Simulation summary

According to rev-vdW-DF2//r2SCAN+rVV10, the reaction C2H2N3* + H2 → triazole + H* at a full inhibitor layer of 1,2,4-triazole (bound by triazole → C2H2N3* + ½ H2; 5.6 per nm²) on bare TiN(100) (1.78 nm² cell) (remark: r2SCAN+rVV10 missed its lab check on layers' densities and losses; a higher saddle may lie on the way; the top comes before the co-reactant splits) has a surface reaction barrier starting from the adsorbed state of 1.21 eV and an ETS relative to the separated reactants of 1.15 eV.
At the r2SCAN+rVV10 level, trichloro(cyclopentadienyl)hafnium adsorbed on a full inhibitor layer of butanethiol (bound by BuSH + OH* → C4H9S* + H2O; 3.3 per nm²), less one molecule per cell, on a-HfO₂ (6.7 OH/nm²) (1.19 nm² cell) (remark: one patch of a glass that a learned potential made) shows a minimum Cl(molecule)–Hf(surface) distance of 2.77 angstrom, a minimum Hf(molecule)–O(surface) distance of 2.06 angstrom, a precursor Hf height above the top non-hydrogen atom of the undisturbed layer of -0.2 angstrom and a Bader net charge of the adsorbate of -0.07 e.